Crystal; Space group; Functional; Result
Li3RhO4; No. 12; r²SCAN; "mean Bader charge (Li) 0.90 e; mean Bader charge (Rh) 1.77 e; mean Bader charge (O) -1.12 e"
La4NiGa3; Pmm2; r²SCAN; "mean Bader charge (La) 1.16 e; mean Bader charge (Ni) -1.18 e; mean Bader charge (Ga) -1.16 e"